{"compound": "La(SeO3)F", "space_group": "P21/c", "method": "r²SCAN shifted to the HSE06 gap", "photon energy at which the direct absorption coefficient reaches 1 μm⁻¹ [eV]": 5.98, "calculated blueshift of the absorption onset from the bandgap [eV]": 0.12, "photon energy at which the direct absorption coefficient reaches 10 μm⁻¹ [eV]": 6.18, "direct optical absorption coefficient α at λ = 589 nm [per μm]": 0.00, "photovoltaic efficiency limit of a 0.5 μm film from direct optical transitions [%]": 0.0}
{"compound": "Ba2Ir2GaSn3", "space_group": "Cm", "method": "r2SCAN meta-GGA", "mean atoms-in-molecules (AIM) basin volume for Ba [Å3]": 27.8, "mean atoms-in-molecules (AIM) basin volume for Ir [Å3]": 26.6, "mean atoms-in-molecules (AIM) basin volume for Ga [Å3]": 19.5, "mean atoms-in-molecules (AIM) basin volume for Sn [Å3]": 26.6}
{"compound": "RuRh3Zn2", "space_group": "P4/mmm", "method": "r2SCAN meta-GGA", "average net Bader charge per Ru atom [e]": 0.21, "average net Bader charge per Rh atom [e]": -0.35, "average net Bader charge per Zn atom [e]": 0.41}
{"compound": "Mg2Ga2Sn", "space_group": "P4/mbm", "method": "r2SCAN meta-GGA", "400–700 nm absorption cross section per volume of a sphere in water in the small-particle limit [μm²/μm³]": 9.7, "700–1350 nm absorption cross section per volume of a sphere in water in the small-particle limit [μm²/μm³]": 0.93}
{"compound": "C14H10O2", "space_group": "P-1", "method": "r²SCAN+rVV10", "calculated bandgap energy [eV]": 2.64}
{"compound": "ordered Zr0.5Ti0.5Zn3", "space_group": "P-6m2", "method": "r2SCAN meta-GGA", "elastic constant C11 [GPa]": 148, "elastic constant C12 [GPa]": 109, "elastic constant C13 [GPa]": 73.6, "elastic constant C33 [GPa]": 204, "elastic constant C44 [GPa]": 48.7}
{"compound": "AcB3O6", "space_group": "Ibam", "method": "r2SCAN meta-GGA", "calculated bandgap energy [eV]": 5.51}
{"compound": "FeAu2", "space_group": "I4/mmm", "method": "r2SCAN meta-GGA", "G [GPa]": 32.0, "modulus of elasticity [GPa]": 89.6, "transverse contraction ratio": 0.40, "calculated density [g/cm3]": 15.6, "B [GPa]": 148, "universal anisotropy index A^U": 0.24}
{"compound": "Ba8PN3Br4", "space_group": "R-3m", "method": "HSE06 hybrid DFT", "calculated bandgap energy [eV]": 1.86}
{"compound": "ErBiCl6", "space_group": "C2", "method": "r²SCAN+rVV10 shifted to the HSE06 gap", "remark": "4f levels left out", "photon energy at which the direct absorption coefficient reaches 1 μm⁻¹ [eV]": 5.08, "calculated blueshift of the absorption onset from the bandgap [eV]": 0.04, "photon energy at which the direct absorption coefficient reaches 10 μm⁻¹ [eV]": 5.12, "direct optical absorption coefficient α at λ = 589 nm [per μm]": 0.00, "photovoltaic efficiency limit of a 0.5 μm film from direct optical transitions [%]": 0.0}
{"compound": "BaAg3In4", "space_group": "P4/mmm", "method": "r2SCAN meta-GGA", "elastic constant C11 [GPa]": 79.7, "elastic constant C12 [GPa]": 24.1, "elastic constant C13 [GPa]": 47.7, "elastic constant C33 [GPa]": 71.8, "elastic constant C44 [GPa]": 20.3, "elastic constant C66 [GPa]": 14.9}
{"compound": "GaAlS3", "space_group": "C2/m", "method": "r²SCAN+rVV10", "effective hole mass for density of states calculations [m_e]": 7.4, "effective valence band density of states (300 K) [cm^-3]": 5.1e+20, "splitting of the top two valence bands [eV]": 0.50}